We ran SOGGA11 on Hg3BeS4 [Amm2] and found that its bulk modulus K is 43 GPa.